CoCl–Cl bond-breaking step CoCl2* → CoCl* + Cl* on Si-terminated CoSi2(111) with 3.6 N(CH3)2 nm⁻² preadsorbed, slab area 1.12 × 10⁻¹⁴ cm² per cell by rev-vdW-DF2 (remark: the layer rearranges into a higher form than its reference, and a lower one may exist) -> r(Co···Cl) of the scissile bond in the transition structure 2.63 angstrom, modulus of the imaginary harmonic frequency of the transition structure on a rigid slab 79 cm⁻¹, net QTAIM charge on the adsorbate in the transition state -0.99 e, ΔZPE‡ (forward) -0.02 eV